We ran scalar-relativistic CCSD(T) on the Cr–Os pair (neutral atoms, isolated) (lowest electronic state found, head-on collision, by centre-of-mass energy) (remark: not checked against measurements; lacks spin-orbit coupling, which matters here; less sure, as one determinant describes the pair poorly) and found that its distance of closest approach r0 at E = 1 eV is 1.624 angstrom, its distance of closest approach r0 at E = 3 eV is 1.552 angstrom and its distance of closest approach r0 at E = 10 eV is 1.423 angstrom. We ran r2SCAN+rVV10 on hydroxylated m-ZrO2(-111) [4.5 bridging OH nm⁻², 1.5 OH nm⁻² → Br] (1.33 nm² cell) and found that its ⟨q_Bader⟩ before modification, surface Zr sites taking up 1 added Br is 2.67 e, its mean atoms-in-molecules (AIM) Bader charge after the modification for surface Zr having 1 added Br in its coordination shell is 2.63 e, its mean d(Zr–O) of intact back bonds, pre-modification, surface Zr receiving 1 added Br is 2.177 angstrom and its average length of the unbroken Zr–O back bonds after surface modification, for surface Zr atoms with 1 added Br attached is 2.161 angstrom. When N migration by the interstitial mechanism in TiSi2 (space group Fddd) (with a the shortest axis and c the longest, at the highest saddle for diffusion within the (001) plane, N next to 3 Si and 2 Ti) is calculated with DFT-r2SCAN (remark: rough, from a coarse k-mesh), the defect relaxation volume is 10.1 Å³. When V_{In}–Al_{Zn} in Ga1 In1 O4 Zn1 (space group P2/m) (Ga and Zn ordered in rows, charge -1, spin 1/2, on the In site with 6 O at a mean 2.19 Å, about Cs symmetry, nucleus: Al with 4 O at 1.75 to 1.84 Å, part of the defect, 5.74 Å from the atom with the most spin) is calculated with DD-PBE0 on HSE06 geometries, the quadrupole coupling constant CQ(²⁷Al) is -2.23 MHz and the integrated spin magnetization in the atom's Voronoi volume is 0.000 electrons. When an In atom (bonded to 6 O at 2.14 to 2.40 Å) in amorphous In-Ga-Zn oxide (In:Ga:Zn = 2:1:1) (defect-free, quenched sample 1) is calculated with LAK on r2SCAN geometries (remark: such values missed their lab check, which had only other elements; a learned potential made the glass), the indium-115 quadrupolar coupling C_Q is -197 MHz. When an N atom (in H5N2, which has no bond to the surface; bonded to 2 H and N; donating an H bond to O) of reacted N2H4 (turned into H5N2 (with H from the slab, with no bond to the surface)) on TiN(111) slab capped by a complete O plane in place of the next N plane, with one O–H bond per three capping O atoms (coverage 1.08 per nm²) is calculated with r2SCAN ΔSCF on r2SCAN+rVV10 geometries (remark: not checked against measurements; an idealized termination; other products may be lower; the hole is probably overscreened in this small cell; a charge-transfer final state, so the main line may lie higher), the binding-energy shift ΔEB of the N 1s level from that of N bound to 2 H and one N in gaseous N2H4 after addition of the adsorbate-free surface's work function φ is -0.96 eV and the core-hole screening contribution to the N 1s XPS shift from N coordinated to 2 H and N in N2H4 vapor with the pre-adsorption surface work function added is -2.38 eV. When Cs1 Hg1 (space group P-1) (r2SCAN structure, axes a < b < c) is calculated with HSE06 + Boltzmann transport with a constant mean free path (remark: not checked against measurements), the transverse orbital magnetoresistance ratio averaged over three axes for field times mean free path of 100 T nm is 3.0 %, the transverse orbital magnetoresistance ratio averaged over three axes for field times mean free path of 1000 T nm is 62 %, the longitudinal orbital MR (three-axis average, field × mean free path = 100 T nm) is 1.7 % and the longitudinal orbital MR (three-axis average, field × mean free path = 1000 T nm) is 29 %. We ran RPBE//r2SCAN+rVV10 on the removal of one surface atom as HfF4(g) on 5.7 HF/nm² adsorbed on hydroxylated monoclinic HfO2(001) with an initial bridging-OH coverage of 7.6 nm⁻² (1.05 nm² cell) (remark: not checked against measurements; a rebuilt layer, which a real surface needn't reach; an upper bound) and found that its energy of removal at the most favourable site found, using surface ligands where any are needed is 2.92 eV.